DFT results

| formula | symmetry | theory | result |
|---|---|---|---|
| CaSc₂ | I4/mmm | DFT (r2SCAN) | net magnetic moment μ 0.00 μB per atom |
| ordered ZrTe₀.₇₅S₀.₂₅ | P6̄m2 | DFT (r2SCAN) | volume per atom 22.7 Å3/atom |